We ran HSE06 on Cr on Ga's site in zinc-blende GaAs (F-43m) (charge 0, spin 3/2, about C3v symmetry, nucleus: As with 4 Ga at 2.45 Å, 6.14 Å from the atom with the most spin, mean of 3 alike) (remark: the isotropic part lacks core polarization; in a test radical the isotropic part was over 25% off the all-electron value) and found that its ⁷⁵As principal hyperfine coupling constant of smallest magnitude is 6.66 MHz, its intermediate-magnitude principal value of the ⁷⁵As hyperfine tensor is 7.12 MHz and its ⁷⁵As principal hyperfine coupling constant of largest magnitude is 7.70 MHz.